[r²SCAN+D3(BJ)] AgGaSSe (Cm), on the lattice of InGaSSe: electronic DOS in a window of about ±0.2 eV centered on the Fermi energy = 0.489 states/eV per atom, average Fermi velocity = 3.087 10⁵ m/s
[DFT-PBE] Sn2GeSi (Pmm2), -0.5% uniaxial strain along [001] (remark: doubtful): electronic DOS in a window of about ±0.2 eV centered on the Fermi energy = 0.076 states/eV per atom